{"formula": "ferroelectric orthorhombic (Pca2_1) Hf0.5Zr0.5O2(001) sandwiched between RuAl(110) electrodes under short-circuit conditions", "case": "8 cation planes thick, ordered alloy, CsCl-type RuAl strained to fit the film, abrupt single-domain model, polarization counted from cubic fluorite, at the interface that the polarization points away from", "xc": "r2SCAN+rVV10", "remark": "not checked against measurements", "areal density of contacts between zirconium in the film and aluminum in the electrode [per nm²]": 2.5, "d_min(Zr_film–Al_electrode) [Å]": 2.96, "mean interfacial bond length between film Zr and electrode Al [Å]": 2.98, "areal density of contacts between hafnium in the film and aluminum in the electrode [per nm²]": 5.0, "d_min(Hf_film–Al_electrode) [Å]": 3.08, "mean interfacial bond length between film Hf and electrode Al [Å]": 3.23}